Calculated properties

We ran HSE03 on Sc2MnAuC (space group P4/mmm) (at 4 GPa) (remark: not the ground state) and found that its mean atomic volume is 15.9 Å3/atom.

When InPSTe3 (space group P1) is calculated with r2SCAN, the mean atomic volume is 33.5 Å3/atom.

We ran PBEsol on In2Ga2AsSb3 (space group Pmm2) (+2% biaxial strain in the (100) plane) and found that its mean atomic volume is 30.7 Å3/atom.

We ran r2SCAN on ZrNbVN3 (space group Cm) and found that its mean atomic volume is 10.6 Å3/atom.